Calculated properties

Ni3V [P63/mmc, #194] / r2SCAN / electronic density of states near the Fermi level (within about 0.4 eV): 0.840 states/eV per atom / G_VRH: 104.0 GPa / Hill-averaged Young's modulus: 272.5 GPa / C11: 416.6 GPa / C12: 169.9 GPa / C13: 137.7 GPa
O3ScV [Pnma, #62] / LC-ωPBE / theoretical gap between the highest occupied and lowest unoccupied levels: 8.394 eV / largest single-site spin moment (m_max): 1.619 Bohr magnetons
trirutile-type Bi2MgO6, substitutional As impurity at the Bi site, 25% As / HSE06 / theoretical gap between the highest occupied and lowest unoccupied levels: 1.192 eV
Sn2GeTe3Se [Cm] / PET-OMAD-S (machine-learned potential) / K_0: 36 GPa
CaCo2PSi [I4mm, #107] / v2-sregTM / electronic density of states near the Fermi level (within about 0.2 eV): 0.573 states/eV per atom
OSr, (10-11) thin film, about 15 Å thick / HSE12 / ionization potential: 5.54 eV
Ag2AsMn2S6 [C2/m, #12], (1 1 0) surface plane, 10.1 Å film / PBEsol+DMFT (remark: not the ground state) / largest persistent d-electron local moment in the paramagnet: 3.760 Bohr magnetons / largest instantaneous d-electron local moment: 3.901 Bohr magnetons
AgCa2In [Fm-3m, #225], (1 1 0) surface plane, 10.5 Å film / PBEsol / electronic density of states near the Fermi level (within about 0.2 eV): 0.737 states/eV per atom
stannite-type Cu2HgSe4Sn, substitutional Au impurity at the Cu site, 1 in 8 / PET-OMat-S (machine-learned potential) / ΔE_sub: 0.56 eV
GeO5Sc2 [I41/amd, #141] / MACE-MPA-0 (machine-learned potential) / heat of formation: -2.99 eV atom⁻¹
As5In6Sb [C2, #5] / HISS / theoretical widest DOS gap near the Fermi level E_F: 0.554 eV / theoretical gap between the highest occupied and lowest unoccupied levels: 0.554 eV
Hf5ZrC3N3 [Amm2], neutral Zr-on-Hf antisite (next to 4 C and 2 N), 24-atom cell / vdW-DF-cx / electronic density of states near the Fermi level (within about 0.4 eV): 0.228 states/eV per atom
Al2BaMg6 [P4/mmm, #123] / BLYP / electronic density of states near the Fermi level (within about 0.4 eV): 0.441 states/eV per atom
FeO6Pd2 [P-31m, #162], ultrathin sheet, 2 layers / rVV10 / largest single-site spin moment (m_max): 1.668 Bohr magnetons
Cd3Mg2Se6Zn [Cm, #8], neutral interstitial Mg, 36-atom cell / HSE06 / theoretical widest DOS gap near the Fermi level E_F: 0.887 eV / theoretical gap between the highest occupied and lowest unoccupied levels: 0.525 eV
Ca2Mg2SiGe [Imma] / PBEsol / heat of formation: -0.50 eV atom⁻¹
CMo2 [P-31m, #162], substitutional B impurity at the C site (site 1 of 2), 1 in 9 / HSE06 / ΔE_sub: 0.09 eV
Bi4CdGa4S [R3m, #160], (0 1 0) surface plane, 4.4 Å film / HISS / theoretical band gap: 1.55 eV
MnNi14V [P4/mmm, #123], neutral antisite vanadium on the Ni sublattice (site 5 of 5), 32-atom cell / r2SCAN (remark: doubtful) / electronic density of states near the Fermi level (within about 0.4 eV): 1.013 states/eV per atom / spin polarization around the Fermi energy: -45.08 % / net spin magnetic moment per cell: 18.16 Bohr magnetons / largest single-site spin moment (m_max): 3.626 Bohr magnetons
Ni8Si2Zn [Immm, #71], (0 0 1) surface plane, 5.3 Å film / LDA (remark: doubtful: it includes the strain energy of another functional's geometry) / surface energy per unit area: 2.75 J/m2
Ni4UZn [F-43m, #216] / r2SCAN / electronic density of states near the Fermi level (within about 0.4 eV): 1.253 states/eV per atom
AlIn2Sr2 [C2/m, #12], neutral H interstitial, 30-atom cell, from the pure elements / PBEsol / formation energy: -0.29 eV
AlAu14Mg [P4/mmm, #123], neutral antisite Mg on the Au sublattice (site 4 of 5), 32-atom cell / PBEsol / electronic density of states near the Fermi level (within about 0.4 eV): 0.305 states/eV per atom
N4Sc4Ti [I4/m, #87], (1 0 0) surface plane, 10.4 Å film / HSE06 / work function φ: 2.11 eV